Computed values

At the r²SCAN level, Ti diffusion along the Σ11 (113)[1-10] symmetric tilt grain boundary in fcc Rh (remark: this method missed its lab check) shows an energy of the substitutional Ti above the most stable state of Ti there of 0.00 eV and an energy of the pair of substitutional Ti and a vacancy on Rh sites above the most stable state of Ti there of 1.44 eV.